According to DD-r²SCANH with spin-orbit coupling, perovskite lanthanum yttrium oxide has a calculated energy band gap of 7.32 eV.
According to r²SCAN+rVV10, CdSnSbP in I2₁2₁2₁, no. 24 has a net magnetization of 0.00 μB/atom.